First-principles data

1. Th₃P₄ (#220): r2SCAN bulk elastic modulus 111 GPa; vs experiment: bulk modulus 126 GPa
2. Sn₃IrY₅ (#193): r2SCAN bulk elastic modulus 64 GPa
3. WCa₂O₅ (#14): r2SCAN bulk elastic modulus 123 GPa
4. Lu₂Te₃ (#166): r2SCAN+D4 bulk elastic modulus 24 GPa
5. GaNiF₇ (#51): r2SCAN+rVV10 bulk elastic modulus 40 GPa
6. VNbO₅ (#85): r2SCAN+rVV10 bulk elastic modulus 51 GPa
7. GaCa₈Ge₃ (#221): PBEsol bulk elastic modulus 35 GPa
8. HgBaO₂ (#193): r2SCAN+rVV10 bulk elastic modulus 54 GPa
9. Al₂Nb₂C (#194): r2SCAN bulk elastic modulus 147 GPa
10. Rb8Mo3O12(AsO4) (P-1): r2SCAN bulk elastic modulus 29 GPa
11. Cd₄Nd₄Ba₄OF (#82): r2SCAN+rVV10 bulk elastic modulus 31 GPa
12. TiSmGe (#129): r2SCAN bulk elastic modulus 85 GPa
13. KH₂PO₄ (#43): r2SCAN bulk elastic modulus 29 GPa; vs experiment: KH2PO4 (tetragonal, I-42d): bulk modulus 27 GPa (298 K, Reuss value from single-crystal elastic constants)
14. V₈ThLu₇O₂₄ (#6): r2SCAN bulk elastic modulus 201 GPa
15. FeYB₂ (#62): r2SCAN bulk elastic modulus 134 GPa
16. MgCoGe (P4/nmm): r2SCAN bulk elastic modulus 89 GPa